Calculated properties

r²SCAN gives ZrCuAgSi2 (space group F222) a density of states within about 0.4 eV of the Fermi level of 0.262 states/eV per atom and an energy of mixing from ZrCu2Si2 and ZrAg2Si2 in the I4/mmm structure of 39.48 meV/atom.